compound	symmetry	system	functional	remark	anisotropic hyperfine constant b of ⁹³Nb (A∥ = a + 2b) [MHz]
monoclinic ZrO2	P21/c	Cl on O's site next to Nb on Zr's site, charge 0, spin 1, on the O site with 3 Zr at a mean 2.09 Å, about C1 symmetry, nucleus: Nb with 6 O at 2.11 to 2.24 Å and 1 Cl at 2.36 Å, part of the defect and with the most spin	PBEsol on HSE06 geometries	transition-metal guests' couplings missed their lab check; the orbital term is left out, and may be large	23.0
monoclinic HfO2	P21/c	Nb on Hf's site next to interstitial F, charge -2, spin 1, about C1 symmetry, nucleus: Nb with 7 O at 2.07 to 2.33 Å, part of the defect and with the most spin	PBEsol on HSE06 geometries	transition-metal guests' couplings missed their lab check; the orbital term is left out, and may be large	17.1